DFT results

Calculations on Si_W in tungsten (W) (Im-3m) with PBEsol + defect scattering theory (remark: spin-orbit coupling would change it) yield a dilute-limit defect resistivity per at.% of 7.18 μΩ cm per at.%.

With RPBE + a Boltzmann size-effect model, we obtain for vanadium aluminum carbide MAX phase (grain-boundary-free, perfectly rough surfaces (p = 0), orientationally averaged) (remark: not checked against measurements; its bulk resistivity comes from a calculation that missed its lab check) a resistivity of a 5 nm wide square wire at 295 K of 63.1 μΩ-cm, a resistivity of a 10 nm wide square wire at 295 K of 44.8 μΩ-cm, a resistivity of a 20 nm wide square wire at 295 K of 35.6 μΩ-cm and a resistivity of a 50 nm wide square wire at 295 K of 30.4 μΩ-cm.

Calculations on tetragonal (P42/nmc) ZrO2 with Sr on 3.12% of the cation sites and compensating vacancies on 1.56% of the O sites (clamped to the polar phase's (111) plane at +1% biaxial strain, in its own lowest orientation, one quasi-random Zr31SrO63 cell) with HSE06 on r²SCAN+rVV10 geometries (remark: not checked against measurements) yield a calculated bandgap energy (counting any defect levels) of 5.55 eV.

Calculations on an O atom (bonded to 2 In and 1 Zn; to 3 In without the defect; 3.55 Å from the defect) at interstitial H (charge -1; as a hydroxyl; nearest metals In at 2.4 Å, In at 2.5 Å, In at 2.6 Å, In at 2.7 Å and In at 2.9 Å) in In-Ga-Zn oxide (amorphous, 10:1:1 metal atomic ratio) with HSE06 on r²SCAN geometries (remark: such values missed their lab check; a learned potential made the glass; the structure isn't a minimum in HSE06; it may ionize in a larger cell; metals trap two of the electrons, and in HSE06 such forms are almost never as stable as charge +1; includes a lasting rearrangement of the glass) yield a ¹⁷O QCC (C_Q) of 5.17 MHz.

With r²SCAN+rVV10, we obtain for Ca-Ta co-doped wurtzite GaN with 4.17% Ca and 2.08% Ta on the cation sites (stress-free, Ga45Ca2TaN48 SQS supercell, one configuration) (remark: not checked against measurements) a unit-cell edge length a of 3.208 Å and a cell parameter c of 5.203 Å.

With r²SCAN+rVV10, we obtain for a free-standing (112) slab of tetragonal (P42/nmc) HfO2 with 8 cation layers (clean slab, indexed to a 3.6 × 3.6 × 5.2 Å bulk cell) (remark: not checked against measurements; it may have no barrier to the lower form; only metastable) a surface stress f_xx (x along the 5.04 Å cell edge, tensile > 0) of -3.47 N/m, a surface stress f_⊥ (perpendicular to the 5.04 Å cell edge, positive for tension) of 4.21 N/m and a magnitude of the surface shear stress along the 5.04 Å cell edge of 0.20 N/m.

With r²SCAN, we obtain for interstitial oxygen impurity at the Σ17 asymmetric grain boundary (1 -5 5)/(-7 -1 1) in body-centred cubic molybdenum, misorientation angle 61.9° (site no. 51 of 60 in order of increasing energy from a machine-learning potential, 0.71 solutes per nm²) a minimum O-Mo internuclear distance of 2.00 Å, a Bader charge of the O solute of -1.25 e and a Voronoi atomic volume at the oxygen solute of 12.0 Å3.

With transition-state theory on RPBE//r²SCAN+rVV10, we obtain for the etch step (*CH2)SiF2(CH3) + H2O(g) → *CH3 + SiF2(CH3)(OH)(g) (H2O breaking the last Si-C back bond) on low-cristobalite SiO2(101) carrying 4.9 single silanol (≡Si–OH) sites per nm² (periodic slab with a lateral area of 1.63 nm²) (remark: r2SCAN+rVV10 missed its lab check on barriers) a log₁₀[r(1 Torr, 25 °C)/s⁻¹] for reaction from the gas phase (r per free site) of -33.2, a log₁₀[r(1 Torr, 250 °C)/s⁻¹] for reaction from the gas phase (r per free site) of -18.4, a log₁₀[r(1 Torr, 600 °C)/s⁻¹] for reaction from the gas phase (r per free site) of -10.4, a log10 k (k in s⁻¹, reaction from the adsorbed state, 25 °C) of -26.4 and a log10 k (k in s⁻¹, reaction from the adsorbed state, 250 °C) of -9.9.

With rev-vdW-DF2//r²SCAN+rVV10, we obtain for tetrakis(dimethylamido)hafnium adsorbed on a full inhibitor layer of trimethoxy(propyl)silane (bound by Si(nPr)(OMe)3 + H* → SiC5H13O2* + CH4O; 2.3 per nm²) on hydroxylated m-ZrO2(-111), bridging OH coverage 4.5 nm⁻² (lateral cell area: 1.33 nm²) (remark: not checked against measurements; includes a rearrangement of the surface) a molecular ΔE_ads (negative for binding) of -0.53 eV.

With ωB97X-D3(BJ), we obtain for gaseous CF3SH (name: trifluoromethanethiol) a bond length between C and F of 1.338 Å, an interatomic distance d(C-S) of 1.802 Å and an interatomic distance d(S-H) of 1.339 Å.

With HSE, we obtain for C_O in corundum (alumina) (charge +1, spin 1/2, about C1 symmetry, nucleus: O with 4 Al at 1.84 to 2.17 Å, 2.51 Å from the atom with the most spin) (remark: this charge is never the stable one) a local p-channel spin population (PAW-sphere projection) of 0.045 electrons.

Calculations on an M-phase (P21/c) Hf0.5Zr0.5O2 (-111) film with 5 layers of metal ions and vacuum on both sides (Hf/Zr alternating plane by plane, 2×1 in-plane cell, unpassivated) with r²SCAN+rVV10 (remark: not checked against measurements; the k-mesh can miss a band edge) yield a VBM depth below the mean vacuum level of the two faces of 6.83 eV, an E_ea averaged over the two sides of 2.85 eV and a calculated bandgap energy (counting any surface states) of 3.98 eV.

With r²SCAN, we obtain for the (Vac_Mg + H_i) complex in periclase (magnesium oxide) (charge -1, C4v symmetry, local vibrational mode: the highest of 2, mainly a stretch of O-H) a proportion of the vibrational mode's kinetic energy localised on the hydrogen of the defect of 0.94, a modal KE fraction (O neighbour, 0.98 Å from defect H) of 0.06 and a displacement angle θ relative to ⟨100⟩ (defect H) of 0 degrees.

With r²SCAN, we obtain for a free-standing 1.07 nm thick (0001) film of ruthenium (Ru) (P6_3/mmc) (5 layers of atoms, upper face decorated with ordered nitrogen adatoms at an areal density of 7.9 nm⁻²) a separation of atomic planes 1 and 2 from the top after relaxation of 2.130 Å, a separation of atomic planes 2 and 3 from the top after relaxation of 2.171 Å and a separation of atomic planes 3 and 4 from the top after relaxation of 2.130 Å.

With B2GP-PLYP-D3(BJ)//ωB97X-D3(BJ), we obtain for the gas-phase dissociative ionization e⁻ + GeMe2(OH)2 → GeMe2(OH) + OH⁺ + 2 e⁻ (remark: not checked against measurements) a thermodynamic threshold (T = 0 K) of 17.54 eV.

Calculations on the gas-phase reaction AuMe3(PMe3) + HF → AuMe2F(PMe3) + CH4 with PBE0-D3(BJ) (remark: not checked against measurements) yield a ΔH_298K for the reaction of -60.2 kJ/mol and a ΔS_rxn at 298 K and 1 bar of 1 J/(mol K).

With optB88-vdW//rev-vdW-DF2, we obtain for adsorbed Al(CH3)2F on Al/Ni-terminated NiAl(110) (remark: the same calculation in rev-vdW-DF2 missed its lab check on binding energies) a ΔG of adsorption at 200 °C and a pressure of 10 Pa, harmonic adsorbate model of -0.02 eV, a ΔG of adsorption at 300 °C and a pressure of 10 Pa, harmonic adsorbate model of 0.25 eV and a ΔG of adsorption at 400 °C and a pressure of 10 Pa, harmonic adsorbate model of 0.51 eV.

With transition-state theory on optB88-vdW//r²SCAN+rVV10, we obtain for the reaction CH3O3S* + H2 → MeSO3H + H* at a full inhibitor layer of methanesulfonic acid (bound by MeSO3H + NH2* → CH3SO3* + NH3; 3.4 per nm²) on a-Si3N4 with 4.3 NH2/nm² and 4.3 NH/nm² (surface cell area 1.16 nm², p = 10 Pa) (remark: r2SCAN+rVV10 missed its lab check on layers' densities and losses; its edge-sharing tetrahedra may be unusually reactive; one patch of a glass that a learned potential made; the slab has a lower form) an Arrhenius E_a of the reaction from the adsorbed state at 250 °C of 2.22 eV, a log10 k_fwd (k_fwd in s⁻¹, adsorbed reactant) at 250 °C of -11.8, a log10 of the backward rate constant (s⁻¹) at 250 °C of 0.4, an Arrhenius activation energy for product desorption into the gas phase at 250 °C of 0.65 eV, a decadic logarithm of the rate constant for release of the gaseous product from the surface in s⁻¹ at 250 °C of 9.8 and a log10 of the reaction probability at 250 °C of -24.4.

With r²SCAN, we obtain for a single Cl-for-O substitution in an amorphous oxide with cation composition In:Ga:Zn = 1:3:2 (O site, d(Ga–O) = 1.84, 1.85 Å and d(Zn–O) = 1.99 Å in the defect-free cell) (remark: a learned potential made the glass; not checked against measurements; one site in one model) a ΔE for filling V_O with ½Cl2 (q = 0 → +1, E_F = E_CBM, negative if favorable) of -1.88 eV and a ΔE for filling V_O with ½Cl2 (q = +2 → +1, E_F = E_CBM, negative if favorable) of -2.17 eV.

Calculations on Co_i in amorphous SiO2 (average of the lowest-energy sites of the cells) with PBEsol on r²SCAN geometries (remark: not checked against measurements; a learned potential made the glass; this method may prefer other sites) yield a (+/0) defect level above the top of the valence band of 3.22 eV and a (0/−) defect level above the top of the valence band of 4.42 eV.

Calculations on the gas-phase dissociative ionization e⁻ + BMe(NH2)2 → B(NH2)2⁺ + CH3 + 2 e⁻ with ωB97M-V//ωB97X-D3(BJ) (remark: not checked against measurements) yield a thermodynamic threshold (T = 0 K) of 10.20 eV.

Calculations on interstitial Si in Ru2Si (Pnma) with RPBE + transition-state theory with r²SCAN vibrations (remark: the same calculation in r2SCAN missed its lab check on diffusion in compounds; a lower path may exist) yield a log10 of the defect diffusion coefficient along the a axis in cm²/s at 300 °C of -9.9.

With PBE0-D3(BJ)//ωB97X-D3(BJ), we obtain for the reactant complex of the gas-phase protolysis Cu(Me-amd) + HCOOH → Cu(HCOO) + HMe-amd (singlet; HMe-amd: N,N'-dimethylacetamidine, Me-amd: N,N'-dimethylacetamidinate) (remark: not checked against measurements) a 298 K enthalpy referenced to the isolated reactants of -83.3 kJ/mol.

With scalar-relativistic LDA, we obtain for an isolated pair of neutral Ca and Kr atoms (lowest electronic state found, spin-unrestricted) (remark: unlike r2SCAN's) a net number of unpaired electrons at 1.1 Å of 2.